Computed values

Formula	Symmetry	Case	Method	Remark	Isotropic HFCC of magnesium-25 [MHz]	²⁵Mg axial hyperfine parameter b (A∥ = a + 2b) [MHz]
MgO	Fm-3m	B on Mg's site next to a vacancy of Mg, charge 0, spin 1/2, about Cs symmetry, nucleus: Mg with 6 O at 2.03 to 2.14 Å, 2.14 Å from the atom with the most spin, mean of 2 alike, the higher in isotropic coupling's size of 2 such	r²SCAN on HSE06 geometries	HSE06, which gave the structure, may spread the hole too far; the isotropic part lacks core polarization	2.13	-0.13